Q: What does rev-vdW-DF2 give for the reaction Al(acac)(CH3)* → Al(CH3)* + acac* on Al-terminated θ-CuAl2(001) (acac: acetylacetonate) (remark: the surface itself rearranges)?
A: The TS Al···O distance (bond cleavage) is 2.52 Å, the transition-state imaginary-mode wavenumber with immobile slab atoms, sign dropped is 114 cm-1 and the ΔZPE‡ (forward) is -0.04 eV.

Task: estimate the rev-vdW-DF2 result for the reaction Al(CH3CH(CH3)O)(N(CH3)2)2* → Al(N(CH3)2)2* + CH3CH(CH3)O* on Al-terminated γ-TiAl(110).
Answer: TS Al···O distance (bond cleavage) 2.97 Å, transition-state imaginary-mode wavenumber with immobile slab atoms, sign dropped 138 cm-1, net Bader charge of the adsorbate at the transition state -1.66 e and ΔZPE‡ (forward) -0.05 eV